Q: What does LAK on r2SCAN geometries give for a Zn atom (neighbours O at 1.88, 1.98, 1.99 and 2.05 Å; nearest metal Zn at 2.83 Å; 4.65 Å from the defect) at an O vacancy (charge +1; the missing O was bonded to 1 Ga and 3 Zn; nearest metals Zn at 1.6 Å, Zn at 1.7 Å, Zn at 2.4 Å, Ga at 3.1 Å and Ga at 3.3 Å) in amorphous Ga-Zn oxide (Ga:Zn = 1:1) (remark: a learned potential made the glass; this form is never the stable one in HSE06)?
A: The s-orbital spin population in the atom's PAW sphere is 0.002 electrons, the atomic p spin population (PAW sphere) is 0.002 electrons and the atomic d spin population ρd within the PAW radius is 0.001 electrons.

Q: What does HSE06 on r2SCAN geometries give for an H atom (neighbours Ga at 1.66 Å (which has 3 O), Zn at 1.96 Å (2 O), Zn at 2.04 Å (4 O); nearest O at 2.66 and 2.67 Å) at an O vacancy holding one H (charge 0; as H on metal; the missing O was bonded to 1 Ga and 2 Zn; nearest metals Zn at 1.9 Å, Ga at 1.9 Å, Zn at 2.2 Å, Ga at 2.8 Å and Zn at 2.9 Å) in InGaZnO4 (amorphous) (remark: a learned potential made the glass; the structure isn't a minimum in HSE06; this form is never the stable one in HSE06)?
A: The s-orbital spin population in the atom's PAW sphere is 0.012 electrons.